DFT results

We ran r²SCAN on Ag4Bi2Sb2TeSe7 (space group P1) (middle pair) (remark: doubtful: the reference from which the result counts may be unsound) and found that its pair association energy (negative favors association) is 0.011 eV.